La-doped wurtzite GaN with La on 33.3% of cation sites, (0001) thin film under -2% biaxial strain, one quasirandom Ga32La16N48 supercell by LDA (remark: not checked against measurements) -> open-circuit longitudinal sound velocity along the c axis 5.98 km/s
Ga-doped wurtzite Al0.67Sc0.33N with Ga on 16.7% of cation sites, zero external stress, random alloy modelled by one Al24Sc16Ga8N48 SQS by HSE -> open-circuit longitudinal sound velocity along the c axis 8.30 km/s
wurtzite AlN with In on 4.17% of the cation sites and Y on 4.17% of the cation sites, stress-free, one quasi-random Al44In2Y2N48 cell by HSE -> open-circuit longitudinal sound velocity along the c axis 10.19 km/s
Sc-doped wurtzite AlN with Sc on 25% of cation sites, (0001) thin film under +3% biaxial strain, one quasirandom Al36Sc12N48 supercell by r2SCAN+rVV10 (remark: not checked against measurements) -> open-circuit longitudinal sound velocity along the c axis 8.84 km/s